First-principles data

Compound	Symmetry	Case	Functional	Change in volume [%]
zhangpeishanite (BaFCl)	-	1.5 GPa	PBEsol	-2.873
wurtzite BP	-	3 GPa	PBEsol	-1.698
PtS	P4₂/mmc	16 GPa	r²SCAN	-9.242